DFT results

## Na2Fe(CO3)(PO4) (P21/m, #11)
r2SCAN+U shifted to the HSE06 gap results
photon energy at which the direct absorption coefficient reaches 1 μm⁻¹: 4.00 eV
calculated onset energy in excess of the band gap Eg: 0.43 eV
photon energy at which the direct absorption coefficient reaches 10 μm⁻¹: 4.72 eV
direct absorption coefficient at 589 nm: 0.00 per μm
limiting efficiency of a 0.5-micrometre-thick solar cell based on the direct absorption spectrum: 0.2 %

## strontium hexafluorozirconate (Fm-3m, #225)
HSE06 results
calculated band gap: 9.34 eV

## CsRb2YCl6 (P21/c, #14)
HSE06 results
calculated band gap: 6.60 eV

## CsMn2GeCl8 (P-3)
r2SCAN+U+rVV10 shifted to the HSE06 gap results
long-wavelength refractive index: 1.95
ε∞: 3.80
n(589 nm): 2.28
double refraction at long wavelengths: 0.028
Δn(589 nm): 0.447
photon energy at which the direct absorption coefficient reaches 1 μm⁻¹: 1.94 eV